DFT results

## OH-covered Cu2O(100) (5.6 bridging OH per nm²), a model for native Cu oxide, inhibitor layer of ethanol (bound by EtOH + OH* → C2H5O* + H2O), surface cell area 1.43 nm²
r2SCAN+rVV10 results
remark: this method missed its lab check on layers' densities and losses
reaction energy per newly adsorbed molecule as the surface density rises from 4.2 to 4.9 molecules/nm²: -0.18 eV
reaction energy per newly adsorbed molecule as the surface density rises from 4.9 to 5.6 molecules/nm²: -0.21 eV

## Ba-doped m-ZrO2 (P21/c), 9.38 cat% Ba, with 4.69% compensating O vacancies, σ = 0, single SQS configuration, Zr29Ba3O61
r2SCAN+rVV10 results
effective coordination number of barium: 6.5
mean Ba bond length: 2.587 Å
effective coordination number of zirconium: 6.3
mean Zr bond length: 2.133 Å
effective coordination number of oxygen: 3.1
mean O bond length: 2.136 Å

## gas-phase reaction e + ZnCl(OH) → Zn(OH) + Cl⁺ + 2e
PBE0-D3(BJ)//ωB97X-D3(BJ) results
remark: not checked against measurements
thermodynamic threshold energy at 0 K: 17.39 eV

## dissociation of adsorbed Al(N(CH3)2)Cl2 into adsorbed Al(N(CH3)2)Cl and Cl on Al/Ir-terminated IrAl(110)
harmonic transition-state theory on r2SCAN+rVV10//rev-vdW-DF2 results
remark: the same calculation in rev-vdW-DF2 missed its lab check on barriers
log10 of the forward rate constant in s⁻¹ at 200 °C: 9.5
log10 of the forward rate constant in s⁻¹ at 300 °C: 10.1
log10 of the forward rate constant in s⁻¹ at 400 °C: 10.6
log10 k_b (s⁻¹ per site, unit coverages) at 300 °C: 9.4
log10 of the fraction of gas-phase collisions with the surface that lead to reaction at 300 °C: 0.0

## reaction Mo((CH3)3CN)2(N(CH3)2)2(NH2)* → Mo((CH3)3CN)2(N(CH3)2)2(NH)* + H* on Mo/N-terminated β-Mo2N(001)
RPBE//rev-vdW-DF2 results
remark: this method puts whole depositions too far uphill
reaction energy with each species adsorbed separately: -0.38 eV

## gaseous PbBr
PBE0-D3(BJ) results
remark: spin-orbit coupling is treated only roughly
r(Pb-Br) between the central atom and the ligand: 2.600 Å
IAO partial charge of the central Pb atom: 0.35 e
net atomic charge of the central lead atom by Bader partitioning: 0.54 e

## H/Si(100)-(2×1) at 1 ML coverage (one H on each dimerized Si), band of the N-C stretch of CH2 bonded to C and N (mixed with the N-C stretch of CH3 bonded to N; skeletal bend at Si bonded to N and three Si; one mode per cell) at the reacting site after the step Si-H* + Hf(NEtMe)4 → Si-NEtMe* + HfH(NEtMe)3, 1.2 nm² surface cell
r2SCAN+rVV10 results
remark: not checked against measurements; this method's intensities are noisy on Si and Ge, and weak ones by twofold or more; the product may have lower forms
IR intensity per cell with the field normal to the surface: 2.6 km/mol

## 2H-MoSe2 in No. 194, hafnium substitutional on molybdenum (HfMo)
hybrid DFT (HSE06) results
no-phonon line energy for hole trapping by the defect in charge state -2: 0.73 eV
relaxation energy for hole capture in charge state -2: 0.05 eV
emission maximum assuming radiative hole capture by a center of charge -2: 0.68 eV
FWHM at 300 K of the luminescence from hole capture by a centre of charge -2: 0.12 eV

## InAs (space group F-43m) doped with Mg to 1.1×10²¹ cm⁻³ (6.25% substitution of In), neutral dopant repeated periodically, cell clamped at the dopant-free r2SCAN+rVV10 lattice, SO coupling ignored
TASK on r2SCAN geometries results
remark: not checked against measurements
E_V − E_F: 0.271 eV
Fermi level position below the conduction band minimum: 1.116 eV

## gas-phase reaction MnCp(CO)2(NCMe) → MnCp(CO)(NCMe) + CO, NCMe: acetonitrile
CCSD(T)//PBE0-D3(BJ) results
reaction enthalpy for bond cleavage at 298 K: 184.3 kJ/mol

## amorphous In-Ga-Zn oxide (In:Ga:Zn = 1:1:2), Zn atom (bonded to 4 O; 2.40 Å from the defect) at interstitial H (charge -1; as a hydroxyl; nearest metals Zn at 2.3 Å, Zn at 2.4 Å, In at 2.5 Å, Zn at 2.8 Å and Zn at 3.1 Å)
HSE06 on r2SCAN geometries results
remark: such values missed their lab check; a learned potential made the glass; metals trap two of the electrons, and in HSE06 such forms are almost never as stable as charge +1
⁶⁷Zn quadrupole coupling C_Q (eQV_zz/h): -16.9 MHz

## non-crystalline InGaZnO4, O atom (bonded to 3 In; 2.71 Å from the defect) at an O vacancy (charge 0; the missing O was bonded to 3 In and 1 Ga; nearest metals Ga at 1.8 Å, In at 2.0 Å, In at 2.3 Å, In at 2.6 Å and Ga at 3.6 Å)
HSE06 on r2SCAN geometries results
remark: such values missed their lab check; a learned potential made the glass; it may ionize in a larger cell
¹⁷O QCC (C_Q): 5.28 MHz

## amorphous HfO2 with 6.7 OH per nm², reaction Hf(MeCp)2Me2 → Hf(MeCp)2Me* + Me* (Hf(MeCp)2Me2 = dimethylbis(methylcyclopentadienyl)hafnium), 1.19 nm² cell
optB88-vdW//r2SCAN+rVV10 results
remark: not checked against measurements; one patch of a glass that a learned potential made; other bonds change too
adsorbed-product state energy with respect to the isolated reactants (with annealing of the surface): -1.13 eV

## three-Ga-backed N dangling-bond trap near the SiO2-on-GaN(1-100) interface, depth in GaN = 0.9 Å, relative to interface 2
hybrid DFT (HSE06) results
remark: one site in one model; this method failed its lab check on Si and SiC
Fermi level position above the GaN VBM where the stable charge state changes between 0 and -1: 1.46 eV
trap depth below the GaN conduction band edge, 0/-1 transition: 1.75 eV
(0/-1) charge transition level above the a-SiO2 VBM: 2.73 eV
separation between the amorphous SiO2 conduction-band edge and the 0/-1 trap level, E_C − E_t: 4.74 eV

## free-standing GeO2(001) (α-PbO2-type parent phase, Pbcn, No. 60, thickness of 3 cation layers), hkl relative to a 4.3 Å × 5.3 Å × 4.8 Å cell, unpassivated
LDA on r2SCAN+rVV10 geometries results
remark: not checked against measurements
bulk energy difference ΔE (parent crystal minus P42/mnm rutile): 91.3 meV per cation

## bare (001) face of TiSi2 in the C54 structure (Strukturbericht notation), reaction MoO2Cl2 → MoO2Cl* + Cl* at a full inhibitor layer of butanal (bound by butanal → C4H7O* + H*; 3.8 per nm²), less one molecule per cell,, surface cell area 1.57 nm²
rev-vdW-DF2//r2SCAN+rVV10 results
remark: not checked against measurements; an unconfirmed saddle; the inhibitors move aside, over an unknown barrier; the slab has a lower form
E_TS − E(separated reactants): -2.15 eV
ΔE‡ (from the adsorbed state): 0.83 eV

## GeCl4/Ge(100) adsorption system, bare p(2×2) substrate with buckled dimers, non-dissociative adsorption, θ = 0.78 nm⁻²
HSE06-D3//r2SCAN+rVV10 results
remark: the same calculation in r2SCAN+rVV10 missed its lab check; at best metastable, as a reacted form is lower in r2SCAN+rVV10
adsorbate binding energy E_b (more negative = stronger binding): -0.65 eV

## a-Ga-Zn-O (cation ratio Ga:Zn = 5:1), O atom (bonded to 3 Ga; 2.73 Å from the defect) at an O vacancy holding one H (charge +1; as H on metal; the missing O was bonded to 3 Ga; nearest metals Ga at 1.8 Å, Ga at 2.0 Å, Ga at 2.0 Å, Zn at 3.2 Å and Ga at 3.4 Å)
DFT (r2SCAN) results
remark: such values missed their lab check; a learned potential made the glass; includes a lasting rearrangement of the glass
¹⁷O QCC (C_Q): 5.69 MHz
quadrupolar asymmetry parameter η_Q: 0.39

## bare Cu(111), reaction C5H4N* + H2O → pyridine + OH* at a full inhibitor layer of pyridine (bound by pyridine → C5H4N* + ½ H2; 4.7 per nm²), 1.48 nm² cell, gas at 10 Pa
transition-state theory on optB88-vdW//r2SCAN+rVV10 results
remark: r2SCAN+rVV10 missed its lab check on layers' densities and losses; a higher saddle may lie on the way
log10 of the site-normalized net reaction rate in s⁻¹ at 150 °C, with competing channels neglected: -6.8
log10 of the site-normalized net reaction rate in s⁻¹ at 250 °C, with competing channels neglected: -5.3
log10 of the site-normalized net reaction rate in s⁻¹ at 350 °C, with competing channels neglected: -4.3
log10 of the site-normalized net reaction rate in s⁻¹ at 450 °C, with competing channels neglected: -3.6

## the second transition state in the aqueous cleavage of the Si-O bond of Si-OH at a corner of the cube Si8O12, whose other corners bear H (a cluster model of SiO2) by HF2⁻, 3 further explicit waters, etchant at 1 mol/L, associative path; at this point: Si-O breaks
ωB97M-V/SMD//B3LYP-D4 results
WBI of the Si–O bond to the leaving group: 0.21
intrinsic atomic orbital (IAO) charge on the Si center: 1.97 e
IAO-derived partial atomic charge on the O being displaced: -0.77 e

## metathesis reaction TiCl4 + Al(CH3)3 → Ti(CH3)Cl3 + Al(CH3)2Cl in the gas phase
PW6B95-D3(BJ)//ωB97X-D3(BJ) results
remark: not checked against measurements
H(TS) − ΣH(isolated starting reactants) at 298 K for step 2 of 2 on the singlet path: -22.8 kJ/mol

## clean W(110), reaction [C2H5O]* + Hf(MeCp)2Me(OMe) → Me* + [C2H5O]Hf(MeCp)2(OMe) (Hf(MeCp)2Me(OMe) = methoxo(methyl)bis(methylcyclopentadienyl)hafnium) at a full inhibitor layer of ethanol (bound by EtOH → C2H5O* + ½ H2; 6.7 per nm²), surface cell area 1.48 nm²
r2SCAN+rVV10 results
remark: an inhibitor lifts off the surface, over an unknown barrier; includes a rearrangement of the surface
transition-state Bader charge of the reacting W atom: -0.03 e
transition-state Bader charge of the reacting O atom: -1.22 e
transition-state Bader charge of the reacting Hf atom: 2.42 e
transition-state Bader charge of the reacting C atom: -0.43 e

## amorphous SiO2 film surface with an areal OH density of 4.1/nm², reaction O-[C3H9Si]* + Ta(NMe2)5 → O-Ta(NMe2)4* + [C3H9Si]NMe2 (Ta(NMe2)5 = pentakis(dimethylamido)tantalum) at a full inhibitor layer of (dimethylamino)trimethylsilane (bound by SiMe3(NMe2) + H* → SiC3H9* + C2H7N; 2.8 per nm²), less one molecule per cell,, lateral cell area 1.45 nm², under 10 Pa of gas
transition-state theory on optB88-vdW//r2SCAN+rVV10 results
remark: not checked against measurements; a higher saddle may lie on the way; one patch of a glass that a learned potential made; the slab has a lower form; with estimated vibrations
log10[k(250 °C)/s⁻¹] for the adsorbed precursor state reacting: -17.7

## 4-formula-unit SrTiO3 perovskite supercell with 1 Zr substituted for Ti, epitaxial (110) film, +2% misfit strain, single-domain P1 phase, pseudocubic frame with a ≤ b, at 0 K and constant strain
r2SCAN+rVV10 with PBEsol's Born charges and ε∞ results
remark: this method missed its lab check; for one orientation of the dopants; the field probably drives it into or near another form; the cell is polar, so this may be a frozen ferroelectric's response; r2SCAN+rVV10 missed a lab check of how strain shifts anatase's soft mode; omits the quantum motion that keeps real SrTiO3 non-polar
field-induced polarization perpendicular to the film at 1 MV/cm, for the softer field polarity: 18.50 μC/cm2
electrostatic energy density stored at 1 MV/cm in the dielectrically softer direction along the film normal: 9.03 J/cm³

## COOH on Si-terminated Mo5Si3(110)
RPBE//rev-vdW-DF2 results
remark: the same calculation in rev-vdW-DF2 missed its lab check
energy of formation from H2O(g), CH4(g) and H2(g): 1.97 eV

## gaseous GaMe2(acac)⁺, doublet, cation of: (acetylacetonato)dimethylgallium
ωB97X-D3(BJ) results
min. Ga-C distance (centre to ligand): 1.934 Å
maximum centre-to-ligand Ga–C distance: 2.296 Å
central atom–ligand distance d(Ga–O): 1.854 Å
bond angle ∠(C–Ga–C): 103 degrees
narrowest C–Ga–O angle: 98 degrees
largest C–Ga–O bond angle: 127 degrees

## pseudomorphic Co overlayer on Ni(110)
r2SCAN+rVV10 results
remark: this method missed its lab check on wetting; the program warned about an electronic state; the reference is hcp Co, though this method puts fcc lower
energy per atom to add ML 1, referenced to strain-free bulk metal (negative if wetting): 0.00 eV
layer 2 addition energy per atom, relative to the equilibrium bulk metal: 0.08 eV
layer 3 addition energy per atom, relative to the equilibrium bulk metal: -0.05 eV
surface energy change Δγ at 1 ML, with the film metal referenced to its bulk: 0.00 J/m^2

## 180° domain wall on the (11-20) plane in wurtzite BN, armchair inversion domain wall, biaxial strain of +2% normal to the polar axis
DFT (PBEsol) results
remark: not checked against measurements
domain wall energy per unit area: 854.9 mJ/m²
ΔP between the adjacent domains: 413.5 μC/cm2

## monoclinic ZrO2 in No. 14, complex of an oxygen-site vacancy and a hydrogen interstitial (V_O–H_i), charge +1, at a 3-fold site of O, C1 symmetry, local vibrational mode: the highest of 2
DFT (r2SCAN) results
remark: the H fills the vacancy
H→D isotope shift of the defect's harmonic vibrational frequency: -371.9 cm⁻¹
ν(H)/ν(D) (harmonic, H → D at the defect): 1.393

## non-defect Si–Si bond near the interface of Si(001) covered by Si4O5N2, 1.0 Å into the Si from interface 1, total charge 0, reaction: among the atoms of Si-Si + HCl, a step that breaks Si-Si and Cl-H and forms Si-H, Si-Cl and Si-H
RPBE results
remark: one path at one site in one model; a more direct path may be much lower; not checked against measurements
forward reaction barrier: 1.38 eV
E_TS − E_FS: 0.77 eV

## polar orthorhombic (space group No. 29) HfO2 co-substituted with Gd (12.5% of cation sites) and Ti (6.25% of cation sites) plus compensating O-site vacancies (3.12% of O sites), fully relaxed at zero stress, one Hf26Gd4Ti2O62 special quasirandom structure, uniform switching path that exchanges the polar and spacer layers
DFT (r2SCAN) results
remark: not checked against measurements; the polar phase is strongly distorted
barrier height for polarization switching: 54.9 meV per formula unit
E_reversed − E_initial (dopants fixed in place): 49.7 meV per formula unit
P_s along c (ΔP/2): 37.3 μC/cm2

## gas-phase dissociative electron attachment e⁻ + SnH3(OiPr) → SnH3 + OiPr⁻
ωB97M-V//ωB97X-D3(BJ) results
remark: not checked against measurements
thermodynamic threshold energy at 0 K: 1.57 eV